Computed values

With r²SCAN, we obtain for the Dy-Pt-Ga compound DyPtGa (space group Pnma, no. 62) (remark: 4f moments left out) a net magnetic moment μ of 0.00 Bohr magnetons per atom.

Calculations on the Y-Ag-Hg compound YAgHg (space group Pmmm, no. 47) with r²SCAN+rVV10 yield a ρ_calc of 9.83 g/cm3, an atomisation energy per atom of 3.17 eV per atom and an electronic DOS g(E_F) of 0.49 per eV per atom.